crystal, case, method, remark, initial-state O 1s binding energy relative to the average for oxygen in the defect-free film [eV], "O 1s binding energy shift in the initial-state approximation, relative to the same atom without the defect [eV]"
a-In–Ga–Zn–O with cation ratio In:Ga:Zn = 1:2:1, "O atom (bonded to 3 Ga and 1 Zn; to 3 Ga without the defect; 3.24 Å from the defect) at an O vacancy (charge 0; the missing O was bonded to 1 In and 2 Ga; nearest metals Ga at 1.6 Å, In at 1.9 Å, Ga at 2.4 Å, Zn at 2.8 Å and In at 3.6 Å)", DFT-r2SCAN, not checked against measurements; a learned potential made the glass; with the core hole its sign may differ, -0.13, -0.23
amorphous indium gallium oxide with an atomic In:Ga ratio of 2:1, "O atom (bonded to 1 In and 2 Ga; 3.88 Å from the defect) at interstitial H (charge -1; as a hydroxyl; nearest metals Ga at 2.3 Å, Ga at 2.4 Å, In at 2.6 Å, In at 2.8 Å and Ga at 3.0 Å)", DFT-r2SCAN, "not checked against measurements; a learned potential made the glass; it may ionize in a larger cell; metals trap two of the electrons, and in HSE06 such forms are almost never as stable as charge +1; includes a lasting rearrangement of the glass; without the cell's charged background, about 0.2 eV higher per unit of positive charge; with the core hole its sign may differ", 0.17, 0.05